Formula & System & Theory & Remark & Result \\
\hline
the aqueous cleavage of the Sn-O bond of Sn(OH)3-OGa(OH)2(H2O) (a cluster model of an oxide of In, Ga, Zn or Sn, such as IGZO or ITO) by HF with H3O⁺ & 3 further explicit waters, etchant at 1 mol/L, its parts already together, a path on which the metal first binds the new group & LC-ωPBE-D3(BJ)/SMD//B3LYP-D4 & this method missed its lab check; the change with temperature is unreliable; the metal has fewer neighbors than in many solids, so may react far more easily than its film; the metal may hold too few waters; ωB97M-V's barriers on metals are below measured ones; forms with a further bridge, which can be much lower, were left out & log10 of the Eyring rate constant per bond (s⁻¹) at 80 °C and 1 M preassociated etchant 4.1 \\
aqueous cleavage of the Ge-O bond of Ge(GeH3)(OH)2-OGeH3 (a cluster model of germanium's native oxide) by F⁻ & 3 further explicit waters, etchant at 1 mol/L, associative path & LC-ωPBE-D3(BJ)/SMD//B3LYP-D4 & this method missed its lab check; the change with temperature is unreliable & log10 of the per-bond transition state theory rate in s⁻¹ at 80 °C in 1 M etchant -1.4 \\
H$_3$PO$_4$-mediated Si–O bond scission in the SiO$_2$ model cluster Si(OH)$_2$F-OSiH$_3$ in water & no further explicit waters, etchant at 1 mol/L, associative path & DLPNO-CCSD(T)/CBS//B3LYP-D4 plus ωB97M-V/SMD solvation & this method missed its lab check; the change with temperature is unreliable & log10 of the per-bond transition state theory rate in s⁻¹ at 80 °C in 1 M etchant 1.4; log10 of the per-bond transition state theory rate in s⁻¹ at 160 °C in 1 M etchant 1.8 \\
cleavage of the Si–O bond in Si(CH$_3$)(OH)$_2$-OSiH$_3$, a molecular model of low-k organosilicate glass, by the F⁻ ion in water & 4 further explicit waters, etchant at 1 mol/L, associative path & r²SCAN-D4/SMD//B3LYP-D4 & this method missed its lab check; the change with temperature is unreliable & log10 of the per-bond transition state theory rate in s⁻¹ at 80 °C in 1 M etchant 3.2 \\
aqueous oxidation of the Si-As bond of SiF3-AsH2 (a cluster model of arsenic-doped silicon) by H2O2 & 3 further explicit waters, etchant at 1 mol/L, multistep oxidation & r²SCAN-D4/SMD//B3LYP-D4 & this method missed its lab check; the change with temperature is unreliable & log10 of the per-bond transition state theory rate in s⁻¹ at 80 °C in 1 M etchant 6.9 \\
the aqueous oxidation of the Si-Si bond of Si(SiH3)2F-SiH3 (a cluster model of silicon) by H2O2 with F⁻ & 3 further explicit waters, etchant at 1 mol/L, its parts already together, multistep oxidation & ωB97M-V/C-PCM//B3LYP-D4 & this method missed its lab check; the change with temperature is unreliable & log10 of the Eyring rate constant per bond (s⁻¹) at 80 °C and 1 M preassociated etchant 4.2 \\
aqueous H$_2$O$_2$ oxidation of Si–H in Si(SiH$_3$)$_2$(OH)-H with NH$_3$ present, a cluster model of Si & 3 further explicit waters, etchant at 1 mol/L, its parts already together, multistep oxidation & r²SCAN-D4/SMD//B3LYP-D4 & this method missed its lab check; the change with temperature is unreliable & log10 of the Eyring rate constant per bond (s⁻¹) at 80 °C and 1 M preassociated etchant 4.2 \\
wet-etch step in which aqueous F⁻ breaks the Si-O bond of the SiO$_2$ cluster model Si(OH)$_2$F-OSi(OH)$_3$ & 1 further explicit water, etchant at 1 mol/L, associative path & r²SCAN-D4/SMD//B3LYP-D4 & this method missed its lab check; the change with temperature is unreliable; with so few waters the barrier may be far off & log10 of the per-bond transition state theory rate in s⁻¹ at 80 °C in 1 M etchant 3.7 \\
H$_3$PO$_4$-mediated Ga–N bond scission in the GaN model cluster Ga(NH$_2$)$_2$(NH$_3$)-NHGa(NH$_2$)$_2$(NH$_3$) in water & 3 further explicit waters, etchant at 1 mol/L, a path on which the metal first binds the new group & r²SCAN-D4/SMD//B3LYP-D4 & this method missed its lab check; the change with temperature is unreliable; the metal has fewer neighbors than in many solids, so may react far more easily than its film; the metal may hold too few waters; ωB97M-V's barriers on metals are below measured ones; forms with a further bridge, which can be much lower, were left out & log10 of the per-bond transition state theory rate in s⁻¹ at 80 °C in 1 M etchant 6.6; log10 of the per-bond transition state theory rate in s⁻¹ at 160 °C in 1 M etchant 7.8 \\
the aqueous cleavage of the Si-C bond of SiF3-CH2CH2SiH3 (a cluster model of SiC or SiCO) by HF & 3 further explicit waters, etchant at 1 mol/L, associative path & ωB97M-V/C-PCM//B3LYP-D4 & this method missed its lab check; the change with temperature is unreliable & log10 of the per-bond transition state theory rate in s⁻¹ at 80 °C in 1 M etchant -10.1 \\
the aqueous cleavage of the Ta-N bond of TaO(OH)2-NHTaO(OH)2 (a cluster model of the oxidised surface of a nitride of Ta) by HF2⁻ & 3 further explicit waters, etchant at 1 mol/L, a path on which the metal first binds the new group & PBE0-D3(BJ)/SMD//B3LYP-D4 & this method missed its lab check; the change with temperature is unreliable; the metal has fewer neighbors than in many solids, so may react far more easily than its film; the metal may hold too few waters; ωB97M-V's barriers on metals are below measured ones; forms with a further bridge, which can be much lower, were left out & log10 of the per-bond transition state theory rate in s⁻¹ at 80 °C in 1 M etchant 6.5 \\
NH$_3$-assisted Ta-O hydrolysis step in aqueous etching of Ta$_2$O$_5$ (modeled by the TaO(OH)$_2$-OTaO(OH)$_2$ cluster) & 3 further explicit waters, etchant at 1 mol/L, hydrolysis & ωB97M-V/SMD//B3LYP-D4 & this method missed its lab check; the change with temperature is unreliable; rough, as its top isn't a saddle; the metal has fewer neighbors than in many solids, so may react far more easily than its film; the metal may hold too few waters; ωB97M-V's barriers on metals are below measured ones; forms with a further bridge, which can be much lower, were left out & log10 of the per-bond transition state theory rate in s⁻¹ at 80 °C in 1 M etchant 2.9 \\
aqueous-phase hydrolysis of the Ge-O linkage by water in the GeH$_2$(SiH$_3$)-OH cluster representing SiGe & 3 further explicit waters, in pure water, associative path & r²SCAN-D4/SMD//B3LYP-D4 & this method missed its lab check; the change with temperature is unreliable & log10 of the Eyring rate constant per bond (s⁻¹) in pure water at 80 °C -1.8; log10 of the Eyring rate constant per bond (s⁻¹) in pure water at 160 °C -0.5 \\
attack of two HF molecules in water that cleaves the Si–O bond of Si(OH)F$_2$-OSi(OH)$_3$ (a molecular model of SiO$_2$) & 3 further explicit waters, etchant at 1 mol/L, its parts already together, associative path & LC-ωPBE-D3(BJ)/SMD//B3LYP-D4 & this method missed its lab check; the change with temperature is unreliable & log10 of the Eyring rate constant per bond (s⁻¹) at 80 °C and 1 M preassociated etchant 5.6 \\
Si–O bond-breaking reaction of HF with the zirconium silicate cluster SiF$_3$-OZr(OH)$_3$ in water & 3 further explicit waters, etchant at 1 mol/L, associative path & ωB97M-V/C-PCM//B3LYP-D4 & this method missed its lab check; the change with temperature is unreliable; the metal has fewer neighbors than in many solids, so may react far more easily than its film; the metal may hold too few waters; forms with a further bridge, which can be much lower, were left out & log10 of the per-bond transition state theory rate in s⁻¹ at 80 °C in 1 M etchant 6.4 \\
aqueous cleavage of the Si-O bond of Si(OH)-O at a corner of the cube Si8O12, whose other corners bear H (a cluster model of SiO2) by water (helped by H3PO4) & 3 further explicit waters, etchant at 1 mol/L, associative path & PBE0-D3(BJ)/SMD//B3LYP-D4 & this method missed its lab check; the change with temperature is unreliable & log10 of the per-bond transition state theory rate in s⁻¹ at 80 °C in 1 M etchant -2.6; log10 of the per-bond transition state theory rate in s⁻¹ at 160 °C in 1 M etchant -1.8 \\
the aqueous oxidation of the Si-Sn bond of SiH2(OH)-SnH3 (a cluster model of SiGeSn) by HO2⁻ & 3 further explicit waters, etchant at 1 mol/L, multistep oxidation & LC-ωPBE-D3(BJ)/SMD//B3LYP-D4 & this method missed its lab check; the change with temperature is unreliable & log10 of the per-bond transition state theory rate in s⁻¹ at 80 °C in 1 M etchant 6.1 \\
aqueous-phase Si–C bond cleavage by H2O in a Si(OH)$_3$-CH$_3$ cluster model of low-k organosilicate glass & 1 further explicit water, in pure water, direct path with no adduct & r²SCAN-D4/SMD//B3LYP-D4 & this method missed its lab check; the change with temperature is unreliable & log10 of the Eyring rate constant per bond (s⁻¹) in pure water at 80 °C -16.4; log10 of the Eyring rate constant per bond (s⁻¹) in pure water at 160 °C -12.3 \\
aqueous-phase scission of the Si-N linkage of the cluster Si(NHSiH$_3$)$_2$(OH)-NHSiH$_3$ (model for Si3N4) by AcOH & 3 further explicit waters, etchant at 1 mol/L, associative path & LC-ωPBE-D3(BJ)/SMD//B3LYP-D4 & this method missed its lab check; the change with temperature is unreliable; ωB97M-V's Si-N barriers are far below those from measured etch rates & log10 of the per-bond transition state theory rate in s⁻¹ at 80 °C in 1 M etchant 2.8 \\
the aqueous cleavage of the B-O bond of B(OH)2-OSi(OH)3 (a cluster model of borosilicate glass) by F⁻ & 2 further explicit waters, etchant at 1 mol/L, associative path & PBE0-D3(BJ)/SMD//B3LYP-D4 & this method missed its lab check; the change with temperature is unreliable & log10 of the per-bond transition state theory rate in s⁻¹ at 80 °C in 1 M etchant 1.8 \\
aqueous-phase hydrolysis of the Ge-Si linkage by water in the Ge(SiH$_3$)(OH)$_2$-SiH$_3$ cluster representing SiGe & 2 further explicit waters, in pure water, direct path with no adduct & r²SCAN-D4/SMD//B3LYP-D4 & this method missed its lab check; the change with temperature is unreliable; ωB97M-V's barriers for Ge and SiGe are far above those from measured etch rates & log10 of the Eyring rate constant per bond (s⁻¹) in pure water at 80 °C -11.6; log10 of the Eyring rate constant per bond (s⁻¹) in pure water at 160 °C -8.6 \\
H$_3$PO$_4$-mediated Si–N bond scission in the SiCN model cluster SiF$_3$-NHCH$_3$ in water & 3 further explicit waters, etchant at 1 mol/L, associative path & LC-ωPBE-D3(BJ)/SMD//B3LYP-D4 & this method missed its lab check; the change with temperature is unreliable; ωB97M-V's Si-N barriers are far below those from measured etch rates & log10 of the per-bond transition state theory rate in s⁻¹ at 80 °C in 1 M etchant 2.9; log10 of the per-bond transition state theory rate in s⁻¹ at 160 °C in 1 M etchant 5.0 \\
aqueous Si-O bond scission in Si(CH$_3$)(OH)$_2$-OSi(OH)$_3$ (low-k OSG cluster model) by 2 HF & 3 further explicit waters, etchant at 1 mol/L, its parts already together, associative path & LC-ωPBE-D3(BJ)/SMD//B3LYP-D4 & this method missed its lab check; the change with temperature is unreliable & log10 of the Eyring rate constant per bond (s⁻¹) at 80 °C and 1 M preassociated etchant 0.8 \\
aqueous cleavage of the B-O bond of [BF3-OH]⁻ by HF with H3O⁺ & 3 further explicit waters, etchant at 1 mol/L, its parts already together, direct path with no adduct & DLPNO-CCSD(T)/CBS//B3LYP-D4 plus ωB97M-V/SMD solvation & this method missed its lab check; the change with temperature is unreliable & log10 of the Eyring rate constant per bond (s⁻¹) at 80 °C and 1 M preassociated etchant 1.7 \\